DFT results

DFT-LDA run on charge-compensated Mg-doped tetragonal ZrO2 (P42/nmc) with Mg on 3.12% of cation sites and vacancies on 1.56% of O sites, Zr31MgO63 SQS supercell, one configuration, matched to the polar phase's (111) plane at +2% biaxial strain, own lowest-energy orientation (remark: the same calculation in r2SCAN+rVV10 missed its lab check; the tetragonal cell is distorted, and is tetragonal only on average) finished: ε_r^S (static, mean) = 38.9, zero-frequency out-of-plane permittivity, strain-clamped, with the fourfold axis roughly 55° from the film normal = 28.3, lowest principal low-frequency permittivity at constant strain, electronic plus ionic = 20.9, intermediate principal static dielectric constant (strain-clamped) = 37.3, highest principal static relative permittivity at constant strain = 58.6
DFT-LDA run on HfO2 in the monoclinic P21/c phase, Nb substituting on 6.25% of cation sites and N on 3.12% of anion sites, 0 GPa, Hf30Nb2O62N2 quasirandom supercell, single configuration finished: ε_r^S (static, mean) = 18.4, lowest principal low-frequency permittivity at constant strain, electronic plus ionic = 14.7, intermediate principal static dielectric constant (strain-clamped) = 19.5, highest principal static relative permittivity at constant strain = 21.0